Calculations on a neutral sulfur vacancy (VS) (site 1 of 3) in monoclinic Cd6S5Se (C2) (36 atoms per supercell, pure elements as reference) with DFT-PBEsol (remark: doubtful: it relaxed to a cell whose proportions differ from the given one's by over 8%) yield a defect formation energy of 2.68 eV.
Calculations on a neutral tellurium vacancy (VTe) (site 2 of 7) in monoclinic HgZn7SeTe7 (Pm) (32 atoms per supercell, pure elements as reference) with rev-vdW-DF2 (remark: doubtful: it includes the strain energy of another functional's geometry) yield a defect formation energy of 2.69 eV.
Calculations on a neutral B interstitial in Mg3Y3RhPd2 (P31m) (27-atom cell, from the pure elements) with DFT-HSE06 (remark: doubtful: it includes the strain energy of another functional's geometry) yield a defect formation energy of 1.17 eV.
Calculations on a neutral strontium-on-lithium antisite defect (SrLi) in tetragonal Li2SrSnSe4 (I-42m) (32 atoms per supercell, pure elements as reference) with DFT (LDA) (remark: doubtful: it includes the strain energy of another functional's geometry) yield a defect formation energy of -0.63 eV.
Calculations on a neutral N interstitial in YCu3Al2 (P6/mmm) (36-atom cell, from the pure elements) with DFT-HSE06 (remark: doubtful: it includes the strain energy of another functional's geometry) yield a defect formation energy of -0.62 eV.
With DFT-HSE06, we obtain for a neutral Se vacancy (site 3 of 4) in a sheet of WV3Se8 (36-atom cell, from the pure elements) (remark: doubtful: it includes the strain energy of another functional's geometry) a defect formation energy of 2.21 eV.
Calculations on a neutral tungsten-on-titanium antisite defect (WTi) (14-fold site) in orthorhombic Ti3W (Cmcm) (tungsten-rich, 32 atoms/cell) with DFT-PBEsol yield a defect formation energy of 0.19 eV.
With DFT-PBEsol, we obtain for a neutral tantalum-on-hafnium antisite defect (TaHf) (site 3 of 3) in trigonal Hf3Zr2TaN6 (P3m1) (48 atoms per supercell, pure elements as reference) a defect formation energy of 1.39 eV.
With rev-vdW-DF2, we obtain for a neutral lanthanum-on-yttrium antisite defect (LaY) in tetragonal LaYSbO2 (I4mm) (25 atoms per supercell, pure elements as reference) (remark: doubtful: it includes the strain energy of another functional's geometry) a defect formation energy of 0.23 eV.
Calculations on a neutral Sc-on-Al antisite in Mg3Sc4Al (P4/mmm) (32-atom cell, from the pure elements) with rSCAN (remark: doubtful: it includes the strain energy of another functional's geometry) yield a defect formation energy of 1.45 eV.
Calculations on a neutral Se interstitial in Hf2SnSe6 (C2/m) (27-atom cell, from the pure elements) with PET-OMat-S+D3(BJ) (machine-learned potential) yield a defect formation energy of 1.32 eV.
With DFT (LDA), we obtain for the neutral phosphorus self-interstitial (P_i) in monoclinic In2AlP3 (Pm) (24 atoms per supercell, pure elements as reference) (remark: doubtful: it includes the strain energy of another functional's geometry) a defect formation energy of 2.55 eV.